Li5PtBi2 (P-4m2), wavelength: 633, thickness: 10 / r2SCAN meta-GGA / minimum plasma energy over polarizations: 3.19 eV / E_p,mid/E_p,max of the three principal plasma energies: 1 / reflectivity R(λ = 633 nm): 27 % / Q_LSP (−ε′/ε″) at 633 nm: 0.00 / lightness index L*: 63 / a* value: -3